Calculated properties

Calculations on Tl$_2$MnF$_6$ [F$\bar{4}$3m] (temperature: 300) with PET-OMat, anharmonic (SCPH) (on a structure that the potential relaxed and DFT didn't) yield a minimum static SCPH frequency in the supercell at 300 K with a machine-learning interatomic potential of 27 1/cm, a lowest static phonon frequency among unit-cell-doubling modes at 300 K from SCPH using a machine-learning interatomic potential of 35 1/cm, a lowest static optical phonon frequency at Γ, if that mode is polar (SCPH, ML potential, 300 K) of 51 1/cm, an anharmonicity measure σ^A at 300 K (SCPH, MLIP) of 0.43, a vibrational free energy at 300 K from SCPH with a machine-learned potential of -28.6 meV per atom and a minimum T with no imaginary phonon modes (SCPH + MLIP) of 0.0 K.